Compound	Symmetry	System	Functional	Minimum H-Cu distance [Å]
cubic Cu	Fm-3m, #225	pair of substitutional silver (replacing copper) and interstitial hydrogen atoms, 108-site cell, d_pair = 2.05 Å, 4 host neighbors in common, CN(H–Cu) = 5	DFT-r2SCAN	1.69